Task: estimate the r²SCAN result for Mg3GeN in Pm-3m (remark: the magnetic order is undecided).
Answer: highest magnetic moment on any atom 0.11 μB, magnetisation μ0M 0.03 T, absolute value of the spin polarization at EF 22 % and energy change from FM to the most stable non-FM ordering 3 meV per magnetic atom

Task: estimate the r²SCAN result for V5Mg4O9 in P-31m.
Answer: highest magnetic moment on any atom 2.14 μB, magnetisation μ0M 0.00 T and energy change from FM to the most stable non-FM ordering -336 meV per magnetic atom

Q: What does r²SCAN give for NiTi2Mo7S18 in Cm?
A: The highest magnetic moment on any atom is 0.74 μB, the magnetisation μ0M is 0.00 T, the absolute value of the spin polarization at EF is 0.00 % and the energy change from FM to the most stable non-FM ordering is -10 meV per magnetic atom.

Task: estimate the r²SCAN result for Pt3Ni4 in R-3m.
Answer: highest magnetic moment on any atom 1.00 μB, magnetisation μ0M 0.00 T, absolute value of the spin polarization at EF 0.00 % and energy change from FM to the most stable non-FM ordering -6 meV per magnetic atom

Q: What does r²SCAN give for Ta4Ir4Sr7KO24 in P1 (remark: the magnetic order is undecided)?
A: The highest magnetic moment on any atom is 0.12 μB, the magnetisation μ0M is 0.02 T, the absolute value of the spin polarization at EF is 60 % and the energy change from FM to the most stable non-FM ordering is 3 meV per magnetic atom.

Q: What does HSE06 give for Mn2CaSrO6 in Pmn2_1?
A: The highest magnetic moment on any atom is 2.53 μB, the magnetisation μ0M is 0.00 T and the energy change from FM to the most stable non-FM ordering is -54 meV per magnetic atom.

Q: What does r²SCAN give for LaGe (lanthanum monogermanide) in Cmcm?
A: The highest magnetic moment on any atom is 0.14 μB, the magnetisation μ0M is 0.00 T, the absolute value of the spin polarization at EF is 0.00 % and the energy change from FM to the most stable non-FM ordering is -11 meV per magnetic atom.

Task: estimate the r²SCAN+U result for NiZr(BO3)2 in R-3.
Answer: highest magnetic moment on any atom 1.74 μB, magnetisation μ0M 0.00 T and energy change from FM to the most stable non-FM ordering -1 meV per magnetic atom

Q: What does r²SCAN give for Nb6V2O7 in Fm-3m?
A: The highest magnetic moment on any atom is 1.86 μB, the magnetisation μ0M is 0.08 T, the absolute value of the spin polarization at EF is 15 % and the energy change from FM to the most stable non-FM ordering is 103 meV per magnetic atom.

Q: What does r²SCAN give for CoTeS in Pca2_1?
A: The highest magnetic moment on any atom is 1.11 μB, the magnetisation μ0M is 0.22 T, the absolute value of the spin polarization at EF is 95 % and the energy change from FM to the most stable non-FM ordering is 89 meV per magnetic atom.

Task: estimate the r²SCAN result for Fe2AlSi in Fm-3m (remark: the magnetic order is undecided).
Answer: highest magnetic moment on any atom 0.20 μB, magnetisation μ0M 0.10 T, absolute value of the spin polarization at EF 54 % and energy change from FM to the most stable non-FM ordering 3 meV per magnetic atom

Task: estimate the r²SCAN result for CaSc3SiAs in P4/nmm (remark: the magnetic order is undecided).
Answer: highest magnetic moment on any atom 0.32 μB, magnetisation μ0M 0.12 T, absolute value of the spin polarization at EF 42 % and energy change from FM to the most stable non-FM ordering 0.0 meV per magnetic atom

Q: What does r²SCAN give for Pd3CsS4 in P6/mmm (remark: the magnetic order is undecided)?
A: The highest magnetic moment on any atom is 0.17 μB, the magnetisation μ0M is 0.05 T, the absolute value of the spin polarization at EF is 92 % and the energy change from FM to the most stable non-FM ordering is 2 meV per magnetic atom.

Task: estimate the r²SCAN result for Gd16Si8O39 in P1 (remark: the magnetic order is undecided).
Answer: highest magnetic moment on any atom 6.88 μB, magnetisation μ0M 0.00 T and energy change from FM to the most stable non-FM ordering -2 meV per magnetic atom

Q: What does r²SCAN+rVV10 give for AlCu4MnBa4 in P2/m?
A: The highest magnetic moment on any atom is 4.01 μB, the magnetisation μ0M is 0.00 T, the absolute value of the spin polarization at EF is 0.00 % and the energy change from FM to the most stable non-FM ordering is -9 meV per magnetic atom.

Q: What does r²SCAN give for InCo2CuS4 in I-42m?
A: The highest magnetic moment on any atom is 2.22 μB, the magnetisation μ0M is 0.00 T and the energy change from FM to the most stable non-FM ordering is -135 meV per magnetic atom.

Task: estimate the r²SCAN+rVV10 result for CoFeMoTaSi2 in Pmn2_1.
Answer: highest magnetic moment on any atom 0.93 μB, magnetisation μ0M 0.00 T, absolute value of the spin polarization at EF 0.00 % and energy change from FM to the most stable non-FM ordering -16 meV per magnetic atom

Q: What does r²SCAN give for SnMn in Pnma?
A: The highest magnetic moment on any atom is 3.84 μB, the magnetisation μ0M is 0.00 T, the absolute value of the spin polarization at EF is 0.00 % and the energy change from FM to the most stable non-FM ordering is -95 meV per magnetic atom.

Q: What does r²SCAN give for Ti6Mg22O27 in R-3m?
A: The highest magnetic moment on any atom is 0.92 μB and the magnetisation μ0M is 0.00 T.

Q: What does r²SCAN give for MnCr2O4 (manganese chromite) in Fd-3m?
A: The highest magnetic moment on any atom is 3.93 μB, the magnetisation μ0M is 0.31 T and the energy change from FM to the most stable non-FM ordering is -46 meV per magnetic atom.
In experiments on it, the saturation moment per atom is 0.171 μB (spinel, 4 K).

Task: estimate the r²SCAN result for Mn4Co2O11 in P-1.
Answer: highest magnetic moment on any atom 2.41 μB, magnetisation μ0M 0.00 T and energy change from FM to the most stable non-FM ordering -46 meV per magnetic atom

Q: What does r²SCAN+rVV10 give for NbSc22GdTe12Se24 in Pm?
A: The highest magnetic moment on any atom is 6.96 μB, the magnetisation μ0M is 0.00 T and the energy change from FM to the most stable non-FM ordering is -5 meV per magnetic atom.

Task: estimate the r²SCAN+U result for Cm2MoO6 in C2/c.
Answer: highest magnetic moment on any atom 6.34 μB, magnetisation μ0M 0.00 T and energy change from FM to the most stable non-FM ordering -14 meV per magnetic atom

Task: estimate the r²SCAN result for Ti3CsO6 in Cm (remark: the magnetic order is undecided).
Answer: highest magnetic moment on any atom 0.36 μB, magnetisation μ0M 0.07 T and energy change from FM to the most stable non-FM ordering 0.0 meV per magnetic atom

Q: What does r²SCAN give for NiRh3O8 in Fmmm (remark: the magnetic order is undecided)?
A: The highest magnetic moment on any atom is 1.03 μB, the magnetisation μ0M is 0.18 T, the absolute value of the spin polarization at EF is 30 % and the energy change from FM to the most stable non-FM ordering is 4 meV per magnetic atom.

Q: What does r²SCAN+U give for Y6CoV5O24 in F222?
A: The highest magnetic moment on any atom is 2.37 μB, the magnetisation μ0M is 0.10 T and the energy change from FM to the most stable non-FM ordering is 115.9 meV per magnetic atom.

Q: What does r²SCAN give for A15 trivanadium silicide in Pm-3n (remark: the magnetic order is undecided)?
A: The highest magnetic moment on any atom is 0.18 μB, the magnetisation μ0M is 0.17 T, the absolute value of the spin polarization at EF is 32 % and the energy change from FM to the most stable non-FM ordering is 4 meV per magnetic atom.

Task: estimate the r²SCAN result for In2TiO2 in C2/m (remark: the magnetic order is undecided).
Answer: highest magnetic moment on any atom 0.35 μB, magnetisation μ0M 0.06 T and absolute value of the spin polarization at EF 66 %

Q: What does r²SCAN give for Ta5Ru4O18 in P4_2/mnm (remark: the magnetic order is undecided)?
A: The highest magnetic moment on any atom is 0.50 μB, the magnetisation μ0M is 0.12 T and the absolute value of the spin polarization at EF is 100 %.

Task: estimate the r²SCAN+U result for KMo2P3O12 in P2_12_12_1.
Answer: highest magnetic moment on any atom 1.13 μB, magnetisation μ0M 0.19 T and energy change from FM to the most stable non-FM ordering 1 meV per magnetic atom

Task: estimate the PBEsol result for TiCr3Mg4N8 in R-3m.
Answer: highest magnetic moment on any atom 1.48 μB, magnetisation μ0M 0.00 T, absolute value of the spin polarization at EF 0.00 % and energy change from FM to the most stable non-FM ordering -18 meV per magnetic atom

Task: estimate the r²SCAN result for NiV in I4_1/amd.
Answer: highest magnetic moment on any atom 1.07 μB, magnetisation μ0M 0.76 T, absolute value of the spin polarization at EF 23 % and energy change from FM to the most stable non-FM ordering 31.3 meV per magnetic atom